compound & symmetry & case & method & result \\
\hline
Ga1 Te1 & - & ultrathin sheet & PBE+D3(BJ) & minimum optical phonon frequency ω$_{min}$ at the Γ point (imaginary modes negative) 42.51 1/cm \\
Cd1 Hg2 S3 & P3m1 & - & GGA-PBEsol & minimum optical phonon frequency ω$_{min}$ at the Γ point (imaginary modes negative) 24.11 1/cm \\
Al3 Ga3 In2 N8 & Cm & - & SevenNet-0 (machine-learned potential) & minimum optical phonon frequency ω$_{min}$ at the Γ point (imaginary modes negative) 83.51 1/cm \\
InGaPAs & R3m & - & PET-OMat-S (machine-learned potential) & minimum optical phonon frequency ω$_{min}$ at the Γ point (imaginary modes negative) 52.37 1/cm \\
Al1 Ga1 O3 & R3m & - & GGA-PBEsol & minimum optical phonon frequency ω$_{min}$ at the Γ point (imaginary modes negative) 176.0 1/cm; average high-frequency dielectric constant 3.813; orientationally averaged refractive index in the long-wavelength limit 1.953; n$_{e}$ − n$_{o}$ -0.096 \\
ordered Zr$_{0.5}$Ti$_{0.5}$O$_{2}$ & I-4m2 & - & GGA-PBEsol & minimum optical phonon frequency ω$_{min}$ at the Γ point (imaginary modes negative) -134.9 1/cm; average high-frequency dielectric constant 5.604 \\
Cl6 Pb2 Zn1 & I4/mmm & - & PET-OMAD-S (machine-learned potential) & minimum optical phonon frequency ω$_{min}$ at the Γ point (imaginary modes negative) -67.58 1/cm \\
O5 V1 W1 & Cc & - & SevenNet-l3i5 (machine-learned potential) & minimum optical phonon frequency ω$_{min}$ at the Γ point (imaginary modes negative) 87.80 1/cm \\
BaCu3Ru4O12 & Im-3 & - & SevenNet-l3i5 (machine-learned potential) & minimum optical phonon frequency ω$_{min}$ at the Γ point (imaginary modes negative) 100.3 1/cm \\
RbSnBr3 & Pm-3m & - & GGA-PBE & minimum optical phonon frequency ω$_{min}$ at the Γ point (imaginary modes negative) -29.13 1/cm \\
Ge2 Pd4 Pt2 Si1 & Pm & - & PET-OMat-S (machine-learned potential) & minimum optical phonon frequency ω$_{min}$ at the Γ point (imaginary modes negative) 32.86 1/cm \\
ordered In$_{0.5}$Al$_{0.5}$Sb & P-4m2 & +1.6% uniaxial deformation along [001] & PET-MAD-S 1.6+D3(BJ) (machine-learned potential) & minimum optical phonon frequency ω$_{min}$ at the Γ point (imaginary modes negative) 46.44 1/cm \\
pyrite-type SnO$_{2}$ & - & - & rigid-ion Morse (force field) & minimum optical phonon frequency ω$_{min}$ at the Γ point (imaginary modes negative) 129.3 1/cm \\
Cd2SSe & P3m1 & +1.5% uniaxial strain along [0001], other dimensions held & LDA & minimum optical phonon frequency ω$_{min}$ at the Γ point (imaginary modes negative) 40.89 1/cm \\
Pb7 Se6 Te1 & C2/m & - & PET-OMat-S (machine-learned potential) & minimum optical phonon frequency ω$_{min}$ at the Γ point (imaginary modes negative) 18.87 1/cm \\
CuAl2 & I4/mmm & - & PBE+D3(BJ) & minimum optical phonon frequency ω$_{min}$ at the Γ point (imaginary modes negative) 168.5 1/cm \\